First-principles data

HSE06 on r2SCAN+rVV10 geometries run on wurtzite-structure GaN containing 4.17 at.% lithium and 4.17 at.% niobium relative to total cations, stress-free, Ga44Li2Nb2N48 SQS supercell, one configuration (remark: this method missed its lab check) finished: calculated band gap (counting any defect levels) = 3.04 eV